formula & system & theory & remark & energy of the transition state relative to the gas-phase reactant [eV] \\
\hline
reaction Ru(C6H6)(tmm)* → Ru(CH2C(CH)CH2)(C6H6)* + H* on Ru(0001) precovered with 10.1 H per nm² & 1.59 nm² cell, tmm: trimethylenemethane & RPBE//rev-vdW-DF2 & the search may have missed a lower arrangement of the layer; any barrier to entering the layer is left out & 0.83 \\